DFT (r2SCAN) run on ScPtAg2 in I4/mmm finished: permittivity at 633 nm (ε1) = 9.6, permittivity at 633 nm (ε2) = 21
DFT (r2SCAN) run on Ba2PtZn3Ga4 in P-4m2 finished: permittivity at 633 nm (ε1) = -8.2, permittivity at 633 nm (ε2) = 17